First-principles data

When a substitutional phosphorus impurity at the a-Ti0.50(Si,Ge)0.50-on-Si0.5Ge0.5 contact (sample 15, atomic plane 1, Si site 1, first shell of 3 Ge and 1 Si) is calculated with a tunnelling model on HSE06 (VASP, unrelaxed), the log10 of the specific contact resistivity in Ω·cm² is -9.15.

We ran a tunnelling model on r2SCAN (VASP, relaxed) on an atom of phosphorus inserted among 3 Zr and 3 Si neighbours in a void of the amorphous Zr0.50Si0.50 contact film on Si (sample no. 2, site no. 2) and found that its log10 of the specific contact resistivity in Ω·cm² is -9.03.

When As-doped a-Ti0.50(Si,Ge)0.50/Si0.5Ge0.5 contact sample 23 (dopant on Si site 1, layer 3, neighbors: 4 Si) is calculated with a tunnelling model on HSE06 with spin–orbit coupling, the log10 of the specific contact resistivity in Ω·cm² is -9.43.

We ran a tunnelling model on HSE06 with spin–orbit coupling on sample 11 of the Si0.5Ge0.5/amorphous Ti0.50(Si,Ge)0.50 junction with Ga in place of Si at film site 1 (neighboring atoms: 2 Ge and 2 Si) and found that its log10 of the specific contact resistivity in Ω·cm² is -9.15.

We ran a tunnelling model on HSE06 with spin–orbit coupling on Sb_i in the a-Ti0.50(Si,Ge)0.50 layer of a contact to Si0.5Ge0.5 (site 3, coordination 4 Ti + 3 Ge + 3 Si, sample 17) and found that its log10 of the specific contact resistivity in Ω·cm² is -8.81.

When the B-for-Si substitution in layer 2 of a-Ti0.50Si0.50/Si interface sample 7 (site 4, NN: 1 Ti + 4 Si) is calculated with a tunnelling model on HSE06 with spin–orbit coupling, the log10 of the specific contact resistivity in Ω·cm² is -8.85.

When the B-for-Si substitution in layer 1 of a-Hf0.50Si0.50/Si interface sample 3 (site 2, NN: 3 Hf + 3 Si) is calculated with a tunnelling model on HSE06 with spin–orbit coupling, the log10 of the specific contact resistivity in Ω·cm² is -8.13.

When the boron dopant replacing silicon at site 2 of atomic plane 2 (coordinated by 4 Si) at the interface between silicon and amorphous Ni0.50Si0.50, sample 3 is calculated with a tunnelling model on HSE06 with spin–orbit coupling, the log10 of the specific contact resistivity in Ω·cm² is -9.35.

When As in a void of the film (site 3, with 2 Ti and 6 Si as neighbours) at a contact of amorphous Ti0.50Si0.50 on Si, sample 6 is calculated with a tunnelling model on HSE06 with spin–orbit coupling, the log10 of the specific contact resistivity in Ω·cm² is -9.10.

We ran a tunnelling model on HSE06 with spin–orbit coupling on P for Si in the film (site 7, with 7 Ti and 2 Si as neighbours) at a contact of amorphous Ti0.50Si0.50 on Si, sample 17 and found that its log10 of the specific contact resistivity in Ω·cm² is -8.77.

When an amorphous Ti0.50Si0.50 contact on Si (sample 2) with Ga in place of the Si atom at site 5 in the film (adjacent to 6 Ti and 3 Si) is calculated with a tunnelling model on HSE06 with spin–orbit coupling, the log10 of the specific contact resistivity in Ω·cm² is -8.09.

We ran a tunnelling model on HSE06 with spin–orbit coupling on Sb substituting for Si in plane 4 (site 6, 4 Si neighbors) at the a-Ti0.50Si0.50/Si interface, wide sample 6 and found that its log10 of the specific contact resistivity in Ω·cm² is -9.34.